Calculated properties

According to RPBE, boundary diffusion of Ta in hcp Ru along the (11-21)[1-100] symmetric tilt boundary (remark: the same calculation in r2SCAN missed its lab check) has a segregation energy relative to the most stable site in bulk Ru (negative = favourable) of -0.30 eV.